reduced-density amorphous InGaZnO$_{4}$ (ρ = 5.24 g cm⁻³), O atom (bonded to 1 In, 1 Ga and 2 Zn; 2.67 Å from the defect) at interstitial H (charge -1; as H on metal; nearest metals Ga at 1.6 Å, In at 2.7 Å, Ga at 2.7 Å, Ga at 2.9 Å and Zn at 2.9 Å) | r2SCAN (remark: not checked against measurements; a learned potential made the glass; usually not the lowest form at this charge; without the cell's charged background, about 0.2 eV higher per unit of positive charge; with the core hole its sign may differ) | O 1s binding energy shift in the initial-state approximation, relative to the O mean in the pristine film: -0.14 eV | initial-state O 1s core-level shift (CLS) from the same atom's binding energy in the pristine structure: -0.14 eV